Simulation summary

Compound, Space group, Case, Method, Remark, Result, measured
L12 Pd3Au, Pm-3m, -2% biaxial strain in the (110) plane, EAM (force field), -, lowest optical phonon at the zone centre (negative if imaginary) 106.5 cm⁻¹, -
ordered Ge0.2Si0.8C, "R3m, No. 160", -, rev-vdW-DF2, -, lattice constant a 2.714 Å; lattice constant c 50.96 Å; density 3.754 g/cm³; mean distance to the nearest neighbour 1.893 Å, -
C6 Ge1 Si5, "P3m1, No. 156", -, DFT (LDA), -, hole mass (harmonic mean over directions) 0.601 m_e, -
ordered Zr0.5Hf0.5N, "P4/mmm, No. 123", -, DFT-r2SCAN, -, formation energy -1.99 eV/atom, -
O3 S3 Sc4, "P2/m, No. 10", -, DFT-r2SCAN, -, formation energy -2.68 eV/atom, -
Fe1 O6 Sb2 Ti1, "Pmm2, No. 25", -, DFT-PBEsol, not the ground state, lattice constant a 3.612 Å; lattice constant b 7.461 Å; lattice constant c 4.826 Å; density 5.659 g/cm³; mean distance to the nearest neighbour 1.923 Å, -
CsCl-type CsBr, -, -, PBE0@PBE, -, calculated band gap 6.15 eV, band gap 7.3 eV
ordered Ba0.5Sr0.5RuO3, "Amm2, No. 38", -, DFT-PBEsol, -, formation energy -1.82 eV/atom, -
IrPdNi2Si2Ge2, Pm, -, DFT-r2SCAN, -, volume 14.0 Å³/atom, -
YTaB4, Pmmm, -, DFT-PBE, -, calculated band gap 0.00 eV, -
Fe1 La2 O6 Ti1, "P4/mmm, No. 123", -, MACE-MPA-0 (machine-learned potential), without LO-TO splitting, highest zone-center phonon 604 cm-1, -
Bi1 Cs1 F6, "R-3, No. 148", +1% biaxial strain in the (0001) plane, DFT-PBE, -, static dielectric constant 6.1, -
ordered MoS0.5Se1.5, "P-3m1, No. 164", +0.75% biaxial strain in the (0001) plane, DFT (LDA), -, "hole mass (harmonic mean over directions) 0.792 m_e; energy relative to the unstrained cell 1.608 meV/atom; mean in-plane stress, positive in tension 1.801 GPa", -
InGaAlP3, Imm2, -, PET-OMAD-S (machine-learned potential), -, bulk modulus 75 GPa, -
ordered Mg0.25Cd0.5Zn0.25O, "Pm, No. 6", +2.4% biaxial strain in the (001) plane, PBE+D4, -, calculated band gap 0.60 eV, -
Pb2 S5 Sc2, -, freestanding sheet, DFT-HSE06, -, calculated band gap 1.16 eV, -